Computed values

borophosphosilicate glass with three B and two P to 14 Si (modelled as Si28B6P4O75), reaction P-O + CH3OH → P-OCH3 + H-O of one molecule with one P-O bond, at one 1.58 Å bond picked for a low transition state, with the attacked P bonded to 4 O, and the leaving O to 1 P and 1 Si at an angle of 137° to the bond / rev-vdW-DF2 on r²SCAN+rVV10 geometries (remark: the same calculation in r2SCAN+rVV10 missed its lab check on reaction energies; the glass is a bond-switching model) / ΔE_rxn (vs. free molecule + empty glass, negative = favourable) -0.51 eV
cleavage of CH2CHCHC* into CHCHCHC* and H* on the Al/Cu-terminated (101) surface of θ-phase CuAl2 / r²SCAN+rVV10//rev-vdW-DF2 (remark: not checked against measurements; the surface itself rearranges) / reaction energy at infinite separation of the adsorbed species 0.24 eV
CHCHCHCCHCH* + O* → CHCHCCHCCH* + OH* step on the (100) surface of Rh / rev-vdW-DF2 (remark: not checked against measurements) / reaction energy at infinite separation of the adsorbed species -0.29 eV
reaction Al(CH3CH(CH2)CH3)(EtCp)* → Al(CH3CH(CH2)CH3)* + (EtCp)* on Al-terminated Ni2Al3(10-11) / rev-vdW-DF2 (remark: this method puts whole depositions too far uphill; an adsorbate's ring lies on the surface, and has nearly left its metal) / reaction energy at infinite separation of the adsorbed species -0.89 eV
Si3H8* → SiH3SiHSiH3* + H* over Si-terminated TaSi2(10-12) in the presence of 3.9 N(CH3)2 per nm², A = 1.53 nm² / RPBE//rev-vdW-DF2 (remark: not checked against measurements; an adsorbed state may be short-lived; it may split as it lands; the surface itself rearranges; the layer rearranges into a higher form than its reference, and a lower one may exist) / reaction energy at infinite separation of the adsorbed species 0.42 eV
ZrCpCl3* + AlH3* → ZrCpCl2* + AlH3Cl* over the Al-terminated D0₂₃-ZrAl3(110) slab / RPBE//rev-vdW-DF2 (remark: this method puts whole depositions too far uphill) / reaction energy at infinite separation of the adsorbed species -0.29 eV
mono-H-terminated Si(100)-(2×1) (one H bonded to each dimer atom), etch step (*Si)2SiBr2 + Br(g) → (*Si)SiBr3 + *Si• (Br• breaking the Si-Si back bond; once the site has reacted with 1 HBr), cell area 1.18 nm² / HSE06-D3(BJ)//r²SCAN+rVV10 with a CCSD(T) cluster correction (remark: not checked against measurements; the path was followed in a higher electronic state; without the halogen atom's spin-orbit coupling) / energy change from the separated reactants to the product -1.15 eV
C2H6* → C2H5* + H* on the Al-terminated NiAl(100) surface / rev-vdW-DF2 (remark: not checked against measurements) / reaction energy at infinite separation of the adsorbed species -0.63 eV
SiBrCl2* → SiCl2* + Br* step on ZrSi2(021) with Si termination and axes c < a < b / r²SCAN+rVV10//rev-vdW-DF2 (remark: not checked against measurements) / reaction energy at infinite separation of the adsorbed species -0.84 eV
surface dissociation step SiCl2CH3* + * → SiClCH3* + Cl* on Co/Si-terminated CoSi2(110) / rev-vdW-DF2 (remark: not checked against measurements) / reaction energy at infinite separation of the adsorbed species 0.01 eV
reaction AlH(dmap)* → AlH* + dmap* on Al/Cu-terminated η2-CuAl(001) (axes b < c < a), dmap: 1-dimethylamino-2-propoxide / optB88-vdW//rev-vdW-DF2 (remark: this method puts whole depositions too far uphill) / reaction energy at infinite separation of the adsorbed species 0.32 eV
CH3CH2OH* → CH2CH2OH* + H* on Ir(111) precovered with 7.8 Cl/nm², A = 1.03 nm² / rev-vdW-DF2 (remark: not checked against measurements; the layer rearranges into a higher form than its reference, and a lower one may exist; the search may have missed a lower arrangement of the layer) / reaction energy at infinite separation of the adsorbed species 0.89 eV
Mo(NH2)(PF3)5* dissociation to Mo(NH2)(PF3)4* + PF3* on β-Mo2N(001) (Mo/N termination) / optB88-vdW//rev-vdW-DF2 (remark: this method puts whole depositions too far uphill) / reaction energy at infinite separation of the adsorbed species -2.42 eV
a-La2O3, reaction La-O + H2O → La-OH + H-O of one molecule with one La-O bond, one representative bond of length 2.35 Å between the attacked La (bound to 6 O) and the departing O (bound to 4 La, at 92°, 100° and 159° to the bond) / r²SCAN+rVV10 (remark: this method missed its lab check on reaction energies; a learned potential made the glass; other bonds change too; the search is unsure in glasses with a metal; the molecule splits at another bond first; the attacked bond doesn't fully break) / ΔE_rxn (vs. free molecule + empty glass, negative = favourable) -1.75 eV
OSG (SiCOH) with one methyl group per three Si atoms (modeled as Si30C10O55H30), reaction Si-CH3 + CH3OH → Si-OCH3 + CH4 of one molecule with one Si-CH3 bond, single site chosen for a low-energy product: bond length 1.83 Å, Si under attack with 3 O and 1 C neighbors, departing C with 3 H and 1 Si neighbors and angles to the bond of 110°, 111° and 112° / r²SCAN on r²SCAN+rVV10 geometries (remark: the same calculation in r2SCAN+rVV10 missed its lab check on reaction energies; the glass is a bond-switching model) / E(reacted glass) + E(gas-phase by-product) − E(pristine glass) − E(gas-phase reactant) -1.34 eV
reaction SiH2I2* → SiHI2* + H* on Si-terminated IrSi(011) (axes b < a < c) precovered with 8.3 I per nm², A = 1.57 nm² / RPBE//rev-vdW-DF2 (remark: not checked against measurements; the layer rearranges into a higher form than its reference, and a lower one may exist; an adsorbed state may be short-lived) / reaction energy at infinite separation of the adsorbed species 1.70 eV
the reaction TiI* → Ti* + I* on Al-terminated Al3Ti(110) precovered with 5.7 Al(CH3) per nm², 1.4 nm² cell / rev-vdW-DF2 (remark: this method puts whole depositions too far uphill; the layer rearranges into a lower form than its reference; the layer has a lower arrangement that the search missed; the search may have missed a lower arrangement of the layer) / reaction energy at infinite separation of the adsorbed species 0.25 eV
a-Hf2Si2O5N2, reaction Si-N + H2 → Si-H + H-N of one molecule with one Si-N bond, mean value for 3 representative bonds / PBE0-D3(BJ) on r²SCAN+rVV10 geometries (remark: the same calculation in r2SCAN+rVV10 missed its lab check on reaction energies; a learned potential made the glass; the search is unsure in glasses with a metal; many such bonds gave no path; at some sites the attacked bond doesn't fully break) / ΔE_rxn (vs. free molecule + empty glass, negative = favourable) 1.26 eV
CH3NCH* + O* → CH3NC* + OH* step on the (111) surface of Ni / RPBE//rev-vdW-DF2 (remark: not checked against measurements) / reaction energy at infinite separation of the adsorbed species -0.23 eV
amorphous ZrO2, reaction Zr-O + CH3OH → Zr-OCH3 + H-O of one molecule with one Zr-O bond, at one 2.02 Å bond picked for a low transition state, with the attacked Zr bonded to 6 O, and the leaving O to 3 Zr at angles of 130° and 132° to the bond / r²SCAN on r²SCAN+rVV10 geometries (remark: the same calculation in r2SCAN+rVV10 missed its lab check on reaction energies; a learned potential made the glass; other bonds change too; the search is unsure in glasses with a metal; the attacked bond doesn't fully break) / ΔE_rxn (vs. free molecule + empty glass, negative = favourable) 0.82 eV
MoOCl4* → MoCl4* + O* on Mo(321) precovered with 7.2 Cl/nm², A = 1.11 nm² / rev-vdW-DF2 (remark: this method puts whole depositions too far uphill; an adsorbed state may be short-lived; it may split as it lands; the layer rearranges into a higher form than its reference, and a lower one may exist) / reaction energy at infinite separation of the adsorbed species -1.41 eV
reaction H2* → 2 H* on Al/Ir-terminated IrAl(110) precovered with 8.8 CH3 per nm², A = 1.02 nm² / optB88-vdW//rev-vdW-DF2 (remark: not checked against measurements) / reaction energy at infinite separation of the adsorbed species -0.51 eV
reaction Ru(Me-amd)(CO)* → Ru(CO)* + Me-amd* on Ru(10-15) precovered with 11.8 O per nm², 1.35 nm² cell, Me-amd: N,N'-dimethylacetamidinate / optB88-vdW//rev-vdW-DF2 (remark: this method puts whole depositions too far uphill; the layer rearranges into a higher form than its reference, and a lower one may exist; the search may have missed a lower arrangement of the layer) / reaction energy at infinite separation of the adsorbed species -1.33 eV
Pt(111) clean surface, reaction BH3 → BH2* + H* (dissociative adsorption), surface supercell of 1.07 nm² / RPBE//r²SCAN+rVV10 (remark: not checked against measurements; its electronic state is in doubt; other bonds change too) / energy change on going from the separated reactants to the product -2.23 eV